Computed values

AgAl7 in Fm-3m / r2SCAN / electron-phonon coupling constant λ 0.403 / electrons' mean free path at 300 K 14.07 nm
Rh2CuGa in Fm-3m / PBEsol / electron-phonon coupling constant λ 0.233 / electrons' mean free path at 300 K 11.54 nm
Ti3Ta3Si4 in Amm2 / r2SCAN / electron-phonon coupling constant λ 0.203 / electrons' mean free path at 300 K 11.76 nm
HfTi2 in P6/mmm / PBEsol (remark: doubtful: two programs disagree under PBEsol) / electron-phonon coupling constant λ 0.489
GaAlNAs in P2221, +2% biaxial strain in the (010) plane / PBEsol (remark: doubtful) / electron-phonon coupling constant λ 0.199 / electrons' mean free path at 300 K 13.04 nm
La2Rh in Pnnm / PBEsol / electron-phonon coupling constant λ 0.727 / electrons' mean free path at 300 K 2.993 nm
TaAl in Cmmm / PBEsol / electron-phonon coupling constant λ 0.250 / electrons' mean free path at 300 K 15.39 nm
NbW2Mo in F-43m / r2SCAN / electron-phonon coupling constant λ 0.243 / electrons' mean free path at 300 K 17.73 nm
VMoIrAu in Pmmm, on the lattice of VMoIrRh / PBEsol / electron-phonon coupling constant λ 0.440 / electrons' mean free path at 300 K 5.819 nm
ScZr3N4 in Cmmm / r2SCAN / electron-phonon coupling constant λ 0.661 / electrons' mean free path at 300 K 5.654 nm
Nb3Al5 in Fmm2 / r2SCAN (remark: doubtful) / electron-phonon coupling constant λ 1.344 / electrons' mean free path at 300 K 1.414 nm
ordered Hf0.5Zr0.5Mo in Fm-3m / r2SCAN (remark: doubtful) / electron-phonon coupling constant λ 3.179 / electrons' mean free path at 300 K 1.121 nm
W2Nb2CN3 in Amm2, on the lattice of Ta2Nb2CN3 / r2SCAN / electron-phonon coupling constant λ 0.290 / electrons' mean free path at 300 K 10.90 nm
MnP-type NiSi in Pnma, -3% uniaxial strain along [001], other dimensions held / r2SCAN / electron-phonon coupling constant λ 0.218 / electrons' mean free path at 300 K 15.87 nm
Mo2PtNi in Pmm2, fixed Mo2PtAg cell / r2SCAN / electron-phonon coupling constant λ 0.518 / electrons' mean free path at 300 K 3.279 nm
ordered Mg0.5Zn0.5Ag in Fm-3m / PBEsol / electron-phonon coupling constant λ 0.308 / electrons' mean free path at 300 K 19.18 nm
Zr4C3O in Cmmm / r2SCAN / electron-phonon coupling constant λ 0.396 / electrons' mean free path at 300 K 9.224 nm
V2Ag2C in R-3m / PBEsol (remark: doubtful) / electron-phonon coupling constant λ 0.474
Ta2NbRe in Fm-3m / PBEsol / electron-phonon coupling constant λ 0.378 / electrons' mean free path at 300 K 10.58 nm
LaYIrPd in F-43m / r2SCAN / electron-phonon coupling constant λ 0.440 / electrons' mean free path at 300 K 6.553 nm
Ru2RhNiAl4 in Pmm2, uniaxially strained by -2% along [100] / PBEsol / electron-phonon coupling constant λ 0.097 / electrons' mean free path at 300 K 35.36 nm
ZrMoGe4 in Cmmm / PBEsol / electron-phonon coupling constant λ 0.399 / electrons' mean free path at 300 K 7.573 nm
Ta2WCN2 in Cm / r2SCAN (remark: doubtful) / electron-phonon coupling constant λ 0.061 / electrons' mean free path at 300 K 52.72 nm
WMo5 in Cmmm / r2SCAN / electron-phonon coupling constant λ 0.387 / electrons' mean free path at 300 K 13.13 nm
MgZr4Ag in P4/mmm / r2SCAN (remark: doubtful) / electron-phonon coupling constant λ 0.724
ordered Hf1.5Ti0.5CN in Cmmm / r2SCAN / electron-phonon coupling constant λ 0.563 / electrons' mean free path at 300 K 7.112 nm
Be5Zn in F-43m / r2SCAN / electron-phonon coupling constant λ 0.284 / electrons' mean free path at 300 K 19.36 nm
rutile RuO2, +2% (110) biaxial strain / PBEsol / electron-phonon coupling constant λ 0.756 / electrons' mean free path at 300 K 4.308 nm
VTi3Si2Ge2 in Pm, fixed ZrTi3Si2Ge2 cell / r2SCAN / electron-phonon coupling constant λ 0.327 / electrons' mean free path at 300 K 4.260 nm
ScPdGa in Cmcm / r2SCAN / electron-phonon coupling constant λ 0.412 / electrons' mean free path at 300 K 8.226 nm
Sc3AuGa2AlGe2 in Amm2 / r2SCAN / electron-phonon coupling constant λ 0.689 / electrons' mean free path at 300 K 2.918 nm
SrYPt2 in Amm2, fixed CaYPt2 cell / r2SCAN / electron-phonon coupling constant λ 0.207 / electrons' mean free path at 300 K 13.27 nm